bare C54-TiSi2(001), surface Ti atom (bonded to 8 Si, and to O of the adsorbate; level with the adsorbate-free surface's top heavy atom; one of 2 alike) beside intact adsorbed HCOOH, coverage 0.64 per nm²; r2SCAN+rVV10 (remark: the thin slab distorts; the surface is metastable, as it has a lower form); shortest bond length Ti-Si 2.55 Å; longest bond length Ti-Si 2.92 Å; bond length Ti-O (to the adsorbate) 2.29 Å